lithium cyanamide (No. 139), +2% [001] uniaxial strain by DFT-PBEsol -> directional harmonic mean hole mass ⟨1/mh*⟩⁻¹ 1.113 m0, Hill-averaged shear modulus GH 17.94 GPa, modulus of elasticity (Hill average) 48.09 GPa, C11 62.00 GPa, C12 30.38 GPa
YC6 (Pm-3m) by DFT (LDA) -> density of electronic states g(E) within roughly 0.2 eV on either side of the Fermi level 0.251 states/eV per atom